Mg-Pd-Al compound Mg₅Pd₄Al (P4/mmm, No. 123) by DFT-r2SCAN => electrons per atom (filled shells, Pd 4d) 9.7, band centre from the Fermi level (filled shells, Pd 4d) -3.27 eV, electrons per atom (filled shells, Al 3p) 2.9, band centre from the Fermi level (filled shells, Al 3p) -3.08 eV
Ti₄MoC₄N (R3̄m, No. 166) by DFT-r2SCAN => electrons per atom (filled shells, Ti 3d) 2.6, band centre from the Fermi level (filled shells, Ti 3d) -3.82 eV, electrons per atom (filled shells, Mo 4d) 4.5, band centre from the Fermi level (filled shells, Mo 4d) -4.31 eV, electrons per atom (filled shells, C 2p) 3.3, band centre from the Fermi level (filled shells, C 2p) -4.01 eV
Pd15InSn4 (P4/mmm) by DFT-r2SCAN => electrons per atom (filled shells, Sn 5s) 1.4, band centre from the Fermi level (filled shells, Sn 5s) -7.46 eV, electrons per atom (filled shells, Sn 5p) 2.4, band centre from the Fermi level (filled shells, Sn 5p) -4.16 eV
scandium nickel boride (ScNi₅B₂) (Immm, No. 71) by DFT-r2SCAN => electrons per atom (filled shells, Sc 3d) 1.8, band centre from the Fermi level (filled shells, Sc 3d) -2.60 eV, electrons per atom (filled shells, Ni 3d) 8.8, band centre from the Fermi level (filled shells, Ni 3d) -2.32 eV, electrons per atom (filled shells, B 2p) 2.8, band centre from the Fermi level (filled shells, B 2p) -4.31 eV
potassium thallium chromium bromide (K₂TlCrBr₆) (P2₁/c, No. 14) by r2SCAN+U+rVV10 => electrons per atom (filled shells, K 3p) 6.0, band centre from the valence band top (filled shells, K 3p) -12.36 eV, electrons per atom (filled shells, Tl 6s) 1.9, band centre from the valence band top (filled shells, Tl 6s) -3.49 eV, electrons per atom (filled shells, Tl 6p) 0.9, electrons per atom (filled shells, Cr 3d) 4.5
barium palladium indium antimonide (Ba₂Pd₄InSb₃) (P4̄m2, No. 115) by DFT-r2SCAN => electrons per atom (filled shells, In 5p) 2.1, electrons per atom (filled shells, Sb 5s) 1.7, band centre from the Fermi level (filled shells, Sb 5s) -9.60 eV, electrons per atom (filled shells, Sb 5p) 3.8, band centre from the Fermi level (filled shells, Sb 5p) -3.01 eV
TlPO3 (P21/c) by DFT-r2SCAN => electrons per atom (filled shells, O 2p) 5.0, band centre from the valence band top (filled shells, O 2p) -3.06 eV
Hf-Co-Pt compound Hf₄CoPt (I422, No. 97) by DFT-r2SCAN => electrons per atom (filled shells, Hf 5d) 3.0, band centre from the Fermi level (filled shells, Hf 5d) -1.91 eV, electrons per atom (filled shells, Co 3d) 7.8, band centre from the Fermi level (filled shells, Co 3d) -2.06 eV, electrons per atom (filled shells, Pt 5d) 8.7, band centre from the Fermi level (filled shells, Pt 5d) -4.81 eV
Rb₂Eu(CO₃)₂ (R3̄m, No. 166) by DFT-r2SCAN => electrons per atom (filled shells, Rb 4p) 6.0, band centre from the valence band top (filled shells, Rb 4p) -13.42 eV, electrons per atom (filled shells, Eu 5d) 0.8, band centre from the valence band top (filled shells, Eu 5d) -7.78 eV, electrons per atom (filled shells, Eu 4f) 7.0, band centre from the valence band top (filled shells, Eu 4f) -0.09 eV
HfMoSi (Pnma) by DFT-r2SCAN => electrons per atom (filled shells, Hf 5d) 3.1, band centre from the Fermi level (filled shells, Hf 5d) -2.67 eV, electrons per atom (filled shells, Mo 4d) 5.4, band centre from the Fermi level (filled shells, Mo 4d) -2.74 eV, electrons per atom (filled shells, Si 3p) 2.9, band centre from the Fermi level (filled shells, Si 3p) -3.75 eV
Ti-Zn-Bi compound Ti₅ZnBi₂ (I4/mcm, No. 140) by DFT-r2SCAN => electrons per atom (filled shells, Ti 3d) 3.1, band centre from the Fermi level (filled shells, Ti 3d) -1.26 eV, electrons per atom (filled shells, Zn 3d) 9.9, band centre from the Fermi level (filled shells, Zn 3d) -7.06 eV, electrons per atom (filled shells, Bi 6s) 1.6, band centre from the Fermi level (filled shells, Bi 6s) -11.96 eV
Ti-Ir-Cu compound Ti₆IrCu (I4/mmm, No. 139) by DFT-r2SCAN => electrons per atom (filled shells, Ti 3d) 3.0, band centre from the Fermi level (filled shells, Ti 3d) -1.41 eV, electrons per atom (filled shells, Ir 5d) 8.0, band centre from the Fermi level (filled shells, Ir 5d) -3.73 eV, electrons per atom (filled shells, Cu 3d) 9.7, band centre from the Fermi level (filled shells, Cu 3d) -3.62 eV
Mg-Ag-Zn compound MgAg₂Zn₃ (C2/m, No. 12) by DFT-r2SCAN => electrons per atom (filled shells, Ag 4d) 9.9, band centre from the Fermi level (filled shells, Ag 4d) -5.56 eV, electrons per atom (filled shells, Zn 3d) 10, band centre from the Fermi level (filled shells, Zn 3d) -7.86 eV
LiHo₃Ge₂O₈F₂ (C2/c, No. 15) by DFT-r2SCAN => electrons per atom (filled shells, Ho 5d) 1.1, band centre from the valence band top (filled shells, Ho 5d) -2.78 eV, electrons per atom (filled shells, Ge 4s) 0.5, band centre from the valence band top (filled shells, Ge 4s) -6.29 eV, electrons per atom (filled shells, Ge 4p) 1.0, band centre from the valence band top (filled shells, Ge 4p) -3.53 eV
silver titanium fluoride (AgTiF₆) (C2/m, No. 12) by r2SCAN+rVV10 => electrons per atom (filled shells, Ag 4d) 9.2, band centre from the valence band top (filled shells, Ag 4d) -2.06 eV, electrons per atom (filled shells, Ti 3d) 1.7, band centre from the valence band top (filled shells, Ti 3d) -3.87 eV, electrons per atom (filled shells, F 2p) 5.5, band centre from the valence band top (filled shells, F 2p) -2.86 eV
Li₆PoO₆ (R3̄m, No. 166) by DFT-r2SCAN => electrons per atom (filled shells, Po 6p) 1.3, band centre from the valence band top (filled shells, Po 6p) -4.19 eV, electrons per atom (filled shells, O 2p) 5.2, band centre from the valence band top (filled shells, O 2p) -1.54 eV
Sc-Ir-Ag compound Sc₄Ir₂Ag (R3̄m, No. 166) by DFT-r2SCAN => electrons per atom (filled shells, Sc 3d) 1.8, band centre from the Fermi level (filled shells, Sc 3d) -2.18 eV, electrons per atom (filled shells, Ir 5d) 8.2, band centre from the Fermi level (filled shells, Ir 5d) -2.85 eV, electrons per atom (filled shells, Ag 4d) 9.7, band centre from the Fermi level (filled shells, Ag 4d) -5.78 eV
BaMnSbF (P4/nmm, No. 129) by r2SCAN+rVV10 => electrons per atom (filled shells, Ba 5p) 6.0, band centre from the valence band top (filled shells, Ba 5p) -13.25 eV, electrons per atom (filled shells, Mn 3d) 5.5, band centre from the valence band top (filled shells, Mn 3d) -3.12 eV, electrons per atom (filled shells, Sb 5s) 1.7, band centre from the valence band top (filled shells, Sb 5s) -9.06 eV
Sr2Zn4GaSi3 (P-4m2) by DFT-r2SCAN => electrons per atom (filled shells, Si 3p) 3.9, band centre from the Fermi level (filled shells, Si 3p) -2.83 eV
rubidium sodium manganese chloride (RbNaMnCl₄) (P2₁/m, No. 11) by r2SCAN+U+rVV10 => electrons per atom (filled shells, Rb 4p) 6.0, band centre from the valence band top (filled shells, Rb 4p) -9.31 eV, electrons per atom (filled shells, Mn 3d) 5.2, band centre from the valence band top (filled shells, Mn 3d) -2.50 eV, electrons per atom (filled shells, Cl 3p) 5.7, band centre from the valence band top (filled shells, Cl 3p) -1.97 eV
thallium vanadium selenide (Tl₃VSe₄) (I4̄3m, No. 217) by r2SCAN+rVV10 => electrons per atom (filled shells, Tl 6s) 1.8, band centre from the valence band top (filled shells, Tl 6s) -3.96 eV, electrons per atom (filled shells, Tl 6p) 1.0, electrons per atom (filled shells, V 3d) 3.7, band centre from the valence band top (filled shells, V 3d) -1.56 eV, electrons per atom (filled shells, Se 4p) 4.4
olivine-type LiNiAsO₄ by r2SCAN+U => electrons per atom (filled shells, O 2p) 5.1, band centre from the valence band top (filled shells, O 2p) -2.73 eV
La-Pd-Ag compound La₂PdAg (P2₁/m, No. 11) by DFT-r2SCAN => electrons per atom (filled shells, La 5d) 2.1, band centre from the Fermi level (filled shells, La 5d) -1.84 eV, electrons per atom (filled shells, La 4f) 0.1, band centre from the Fermi level (filled shells, La 4f) -1.94 eV, electrons per atom (filled shells, Pd 4d) 9.2, band centre from the Fermi level (filled shells, Pd 4d) -3.42 eV
Gd2Mn2O7 (Fd-3m) by r2SCAN+U => electrons per atom (filled shells, O 2p) 4.9, band centre from the valence band top (filled shells, O 2p) -2.43 eV